DFT results

With DFT-r2SCAN, we obtain for IrSiSe (space group P2_1/c) a K/μ of 1.65, a longitudinal elastic wave velocity (vl) of 5.45 km s⁻¹, a transverse speed of sound of 3.16 km s⁻¹, a Debye velocity of 3.50 km s⁻¹, a ΘD of 403 K and a theoretical minimum κL of 0.98 W/m·K.
With r2SCAN+rVV10, we obtain for Rb2TlAgCl4 (space group Cmcm) a Rb 4p PDOS per atom integrated over occupied states of 6.0, a centroid of the occupied Rb 4p PDOS (E_VBM = 0) of -8.87 eV, a Tl 6s PDOS per atom integrated over occupied states of 2.0, a centroid of the occupied Tl 6s PDOS (E_VBM = 0) of -3.23 eV, a Tl 6p PDOS per atom integrated over occupied states of 0.7 and an Ag 4d PDOS per atom integrated over occupied states of 9.9.
With DFT-r2SCAN, we obtain for Cs4Mg3H10 (space group Cmce) a C11 of 43.8 GPa, a C12 of 10.5 GPa, a C13 of 7.4 GPa, a C22 of 39.2 GPa, a C23 of 11.4 GPa and a C33 of 43.9 GPa.
With DFT-r2SCAN, we obtain for La2Ni4ZnSb3 (space group P-4m2) a nearest-neighbour bond length d(Ni–Sb) of 2.50 angstrom, a nearest-neighbour bond length d(Ni–Zn) of 2.50 angstrom and a nearest-neighbour bond length d(La–Ni) of 3.30 angstrom.